First-principles data

Fe₄Co₄SiGe₃ [Pm, No. 6] by r²SCAN → density ρ 8.273 g/cm³, avg. NN distance rNN 2.386 Å, lattice parameter along the a axis 4.978 Å, b-axis lattice constant 3.932 Å, c 7.231 Å, β (conventional cell) 90.60 degrees